{"formula": "anatase TiO2 with 1 Sc for Ti and 1 F for O in 16 formula units", "case": "lowest arrangement found, stress-free, space group Pmm2, the ideal anatase cell's axes a ≤ b, single domain at 0 K and fixed strain", "xc": "r²SCAN+rVV10 with PBEsol's Born charges and ε∞", "remark": "this method missed its lab check", "isotropic average of the static dielectric tensor": 48.0, "static k-value in the a direction": 52.1, "total (electronic + ionic) dielectric constant along b": 66.5, "static permittivity εc": 25.5}
{"formula": "m-phase ZrO2 (P21/c) with a titanium content of 25% of all cations", "case": "fully relaxed, single Zr24Ti8O64 SQS", "xc": "LDA", "average clamped static dielectric constant": 23.3, "lowest principal low-frequency permittivity at constant strain, electronic plus ionic": 17.7, "intermediate principal static dielectric constant at constant strain": 24.4, "largest principal static dielectric constant at fixed strain": 27.7}
{"formula": "tetragonal (P42/nmc) phase of HfO2 doped with Y on 6.25% of cation sites, with 1.56% of the O sites vacant for charge compensation", "case": "in-plane cell vectors of the polar phase's (001) plane scaled by 0% biaxial strain, own orientation of lowest energy, one special quasi-random Hf30Y2O63 cell", "xc": "r2SCAN", "remark": "the same calculation in r2SCAN+rVV10 missed its lab check; the tetragonal cell is distorted, and is tetragonal only on average; linear only in small fields", "average clamped static dielectric constant": 30.3, "static permittivity normal to the film at fixed strain, with its fourfold axis in the film's plane": 33.1, "lowest principal low-frequency permittivity at constant strain, electronic plus ionic": 20.5, "intermediate principal static dielectric constant at constant strain": 29.4, "largest principal static dielectric constant at fixed strain": 40.9}
{"formula": "polar orthorhombic (Pca21) ZrO2 with Ba on 3.12% of the cation sites and compensating vacancies on 1.56% of the O sites", "case": "(111) film at 0% biaxial strain, one quasi-random Zr31BaO63 cell", "xc": "r2SCAN", "remark": "not checked against measurements", "average clamped static dielectric constant": 26.1, "through-thickness static dielectric constant at fixed strain": 26.4, "orientationally averaged ε∞": 5.00, "static dielectric tensor component ε11 at fixed strain, with 1 along the long axis a": 22.5, "clamped static relative permittivity along b": 27.5, "static dielectric constant along the polar c axis at fixed strain": 28.5}
{"formula": "O-deficient, N-doped monoclinic HfO2 (P21/c), 3.12% of anion sites holding N and 1.56% of O sites empty for charge neutrality", "case": "Hf32O61N2 cell, energetically most favorable orientation of this phase when held to the polar phase's (111) plane at +2% equibiaxial strain", "xc": "LDA", "remark": "not checked against measurements", "average clamped static dielectric constant": 18.3, "clamped out-of-plane static dielectric constant, long axis tilted ~55° and 2-fold axis ~55° from the film normal, the normal lying within the obtuse angle": 18.8, "orientationally averaged ε∞": 5.21, "lowest principal low-frequency permittivity at constant strain, electronic plus ionic": 15.6, "intermediate principal static dielectric constant at constant strain": 19.4, "largest principal static dielectric constant at fixed strain": 20.1}
{"formula": "vacancy-compensated Gd-doped Pca2₁ HfO2, Gd on 12.5% of cation sites and vacancies on 3.12% of O sites", "case": "(111) epitaxial film, -2% biaxial strain, alloy modeled by one Hf28Gd4O62 SQS", "xc": "r²SCAN+rVV10", "remark": "not checked against measurements", "average clamped static dielectric constant": 20.8, "through-thickness static dielectric constant at fixed strain": 22.0, "orientationally averaged ε∞": 4.63, "static dielectric tensor component ε11 at fixed strain, with 1 along the long axis a": 18.8, "clamped static relative permittivity along b": 21.5, "static dielectric constant along the polar c axis at fixed strain": 22.2}
{"formula": "tetragonal (P42/nmc) phase of ZrO2 doped with Sr on 3.12% of cation sites, with 1.56% of the O sites vacant for charge compensation", "case": "in-plane cell vectors of the polar phase's (111) plane scaled by 0% biaxial strain, own orientation of lowest energy, one special quasi-random Zr31SrO63 cell", "xc": "PBEsol", "remark": "the same calculation in r2SCAN+rVV10 missed its lab check", "average clamped static dielectric constant": 51.6, "strain-clamped static relative permittivity normal to the film, c axis at about 55° to the normal": 50.5, "lowest principal low-frequency permittivity at constant strain, electronic plus ionic": 22.4, "intermediate principal static dielectric constant at constant strain": 64.8, "largest principal static dielectric constant at fixed strain": 67.5}
{"formula": "m-phase Hf0.5Zr0.5O2 (P21/c) with a tellurium content of 12.5% of all cations", "case": "fully relaxed, single Hf14Zr14Te4O64 SQS", "xc": "r2SCAN", "average clamped static dielectric constant": 22.9, "lowest principal low-frequency permittivity at constant strain, electronic plus ionic": 19.0, "intermediate principal static dielectric constant at constant strain": 23.5, "largest principal static dielectric constant at fixed strain": 26.1}